crystal; method; remark; dielectric constant κ (static)
glassy Zr–Al–Ta–O (28.1 at.% Zr, 3 at.% Al, 2.3 at.% Ta and 66.6 at.% O); DFT (r2SCAN); a learned potential made the glass; 21.4
glassy GeSiSbTe (atomic ratio Ge:Si:Sb:Te = 11:19:8:62); DFT (r2SCAN); a learned potential made the glass; 17.8
amorphous Ti67Ge33 oxide; DFT (r2SCAN); a learned potential made the glass; 15.3
glassy Nb–Si–Ti–O (23 at.% Nb, 4.4 at.% Si, 2.1 at.% Ti and 70.5 at.% O); DFT (r2SCAN); a learned potential made the glass; 18.6
glassy Zr–Si–Sr–O (26.1 at.% Zr, 5.2 at.% Si, 3.1 at.% Sr and 65.6 at.% O); DFT (r2SCAN); a learned potential made the glass; 20.5
glassy In–Sn–W–Mg–O (25.8 at.% In, 7.1 at.% Sn, 2.6 at.% W, 1.9 at.% Mg and 62.6 at.% O); DFT (r2SCAN); a learned potential made the glass; 15.3
glassy GeAsSbSe (atomic ratio Ge:As:Sb:Se = 5:24:5:66); DFT (r2SCAN); a learned potential made the glass; 10.9
amorphous Hf75Ta25 oxide; DFT (r2SCAN); a learned potential made the glass; 19.4